Computed values

According to DFT-r2SCAN, Mn substituting for Al at the Σ3 (111)[1-10] symmetric tilt grain boundary in CsCl-type IrAl (most stable site, one solute atom per 0.62 nm²) has a shortest Mn-Ir distance from the solute of 2.79 Å, a shortest Mn-Al distance from the solute of 3.11 Å, a Bader charge of the Mn solute of 1.01 e, a Hirshfeld magnetic moment of the Mn solute of 4.11 μB and a Voronoi volume of the Mn solute of 17.5 Å³.